{"compound": "La2NiCuZn4", "space_group": "Amm2", "method": "r2SCAN meta-GGA", "bare plasma frequency ωpl [eV]": 3.29, "√⟨v_F²⟩ [×10⁵ m/s]": 4.62, "product of electrical resistivity ρ and carrier mean free path λ [×10⁻¹⁶ Ω m²]": 22.2, "minimum plasma frequency [eV]": 2.52, "maximum plasma frequency [eV]": 3.76, "ρλ along the most favorable axis [×10⁻¹⁶ Ω m²]": 17.8}
{"compound": "strontium nickel fluoride (Sr2NiF7)", "space_group": "P21/c", "method": "r2SCAN+U", "effective mass of holes in the a direction [m0]": 2.8, "hole mass along the b-axis [m0]": 20}